Computed values

Crystal	Space group	Functional	Lowest optical phonon frequency at Γ (imaginary shown as negative) [cm^-1]
V3Mn3Ge2	Pmm2	MACE-MPA-0 (machine-learned potential)	93.39
AlInSe3	R3m	rev-vdW-DF2	30.10
ZnGeIn2O5	P3m1	rev-vdW-DF2	-143.6
Nb10Sn7	P-31m	PET-OMat-S (machine-learned potential)	66.74